Compound; Space group; Case; Method; Remark; Result
α-cristobalite SiO2(101) with 4.9 single silanols per nm²; -; "band of the Si-O stretch of O bonded to Mo and Si (mixed with the Mo-O stretch of O bonded to Mo and Si; one mode per cell) at the reacting site after the step O-MoCl4* + H2S → O-MoCl3(SH)* + HCl (earlier: MoCl5 binds at O-H and loses Cl as HCl), 1.6 nm² cell"; r2SCAN+rVV10; "such values missed their lab check in r2SCAN+rVV10; the product may have lower forms"; "harmonic wavenumber 950 cm-1; harmonic wavenumber with D in place of H 950 cm-1"
OH-terminated Si(111) (one OH per surface Si atom); -; band of the antisymmetric Si-O stretch of O bonded to two Si (one mode per cell) at the reacting site after the step O-H* + SiMe3(NMe2) → O-SiMe3* + HNMe2, simulation cell of 1.2 nm²; PBEsol; "an idealized termination; the product may have lower forms"; harmonic wavenumber 1064 cm-1
o-hafnium dioxide; Pca2_1, no. 29; N(O)-N(O) complex, charge +4, at a 4-fold site of O, C1 symmetry, local vibrational mode: the only one, mainly a stretch of N-N; r2SCAN; its lab check passed, but had no case like this; "harmonic wavenumber 2193 cm-1; harmonic wavenumber (¹⁵N in place of ¹⁴N at both of the defect's N) 2119 cm-1"
Ru(0001), with a quarter layer of O in hcp hollows (2×2); -; "band of the antisymmetric C-H stretch of CH3 bonded to N (the highest in wavenumber of 3 such; 9 modes per cell) at the reacting site after the step Hf(NMe2)4 → Hf(NMe2)3* + NMe2*, simulation cell of 1.0 nm²"; rev-vdW-DF2; "such values missed their lab check in r2SCAN+rVV10; the product may have lower forms"; harmonic wavenumber (intensity-weighted mean) 2980 cm-1
β-Si3N4(0001) surface terminated with 6.0 NH2 and 6.0 NH per nm²; -; band of the antisymmetric N-H stretch of weakly hydrogen-bonded NH2 bonded to Si (6 modes per cell) at the reacting site before the step N-H* + HfBr4 → N-HfBr3* + HBr, simulation cell of 1.5 nm²; rev-vdW-DF2; such values missed their lab check in r2SCAN+rVV10; harmonic wavenumber (intensity-weighted mean) 3491 cm-1
wurtzite aluminium nitride; -; Y(Al)-B(Al) complex, charge +1, Cs symmetry, local vibrational mode: the highest of 2, mainly a stretch of N-B; HSE06 at r2SCAN's lattice; -; harmonic wavenumber 1120 cm-1
OH/H-terminated GaAs(110) (one OH on each surface Ga, one H on each surface As); -; band of the antisymmetric C-H stretch of CH3 bonded to Si (6 modes per cell) at the reacting site after the step O-H* + SiMe3(NMe2) → O-SiMe3* + HNMe2, simulation cell of 1.4 nm²; r2SCAN+rVV10; the product may have lower forms; "harmonic wavenumber (intensity-weighted mean) 3084 cm-1; anharmonic wavenumber (Morse estimate) 2956 cm-1; harmonic wavenumber with D in place of H 2281 cm-1"
uncovered amorphous InGaZnO4; -; band of the umbrella of CH3 bonded to Ga (one mode per cell) at the reacting site before the step AlMe2* → AlMe* + Me* (earlier: AlMe3 monomer dissociates at its bond to Me), simulation cell of 1.2 nm²; r2SCAN+rVV10; "such values missed their lab check in r2SCAN+rVV10; one small patch, and a learned potential made the glass"; "harmonic wavenumber 1223 cm-1; harmonic wavenumber with D in place of H 950 cm-1"